We ran r2SCAN+rVV10 on a gain peak (mostly the O-H stretch of OH bonded to Hf) in the infrared difference spectrum (after less before, reacting groups only, field normal to the surface, 20 cm-1 line width) of the step Hf-O-H* + Ti(OMe)4 → Hf-O-Ti(OMe)3* + MeOH (earlier: HfCl4 binds at O-H and loses Cl as HCl, then H2O replaces the grafted group's Cl with OH, releasing HCl (three times)) on hydroxylated α-cristobalite SiO<sub>2</sub>(101) (single silanols, 4.9 OH/nm²) (computational cell 1.6 nm² in area) (remark: not checked against measurements; the product may have lower forms) and found that its infrared intensity per cell of a single line as high as the gain peak is 6.5 km/mol.
We ran r2SCAN+rVV10 on a gain peak (mostly the N-H stretch of weakly hydrogen-bonded NH bonded to two Si) in the infrared difference spectrum (after less before, reacting groups only, field normal to the surface, 20 cm-1 line width) of the step N-H* + N-HfCl3* → (N)2HfCl2* + HCl (earlier: HfCl4 binds at N-H and loses Cl as HCl) on β-Si3N4(0001) with 6.0 NH2 and 6.0 NH per nm² (1.5 nm² cell) (remark: not checked against measurements; the product may have lower forms) and found that its infrared intensity per cell of a single line as high as the gain peak is 18 km/mol.
We ran r2SCAN+rVV10 on a gain peak (mostly the symmetric C-H stretch of CH3 bonded to N) in the infrared difference spectrum (after less before, reacting groups only, field normal to the surface, 20 cm-1 line width) of the step SiMe3(NMe2) → SiMe3* + NMe2* on Cu(100) with no preadsorbed species (computational cell 1.0 nm² in area) (remark: not checked against measurements; the product may have lower forms) and found that its infrared intensity per cell of a single line as high as the gain peak is 1.2 km/mol.
We ran r2SCAN+rVV10 on a gain peak (mostly the C-O stretch of O bonded to C and two Mo; the lower in wavenumber of 2 such) in the infrared difference spectrum (after less before, reacting groups only, field normal to the surface, 20 cm-1 line width) of the step W(CO)6 → W(CO)5* + CO* on bare Mo(110) (1.1 nm² cell) (remark: not checked against measurements; the product may have lower forms) and found that its infrared intensity per cell of a single line as high as the gain peak is 1.2 km/mol.
We ran r2SCAN+rVV10 on a gain peak (mostly the scissor of NH2 bonded to two Ru) in the infrared difference spectrum (after less before, reacting groups only, field normal to the surface, 20 cm-1 line width) of the step N2H4 → NH2* + NH2* (N2H4 dissociates at its N-N bond) on Ru(0001) with no preadsorbed species (computational cell 1.0 nm² in area) (remark: not checked against measurements; the product may have lower forms) and found that its infrared intensity per cell of a single line as high as the gain peak is 55 km/mol.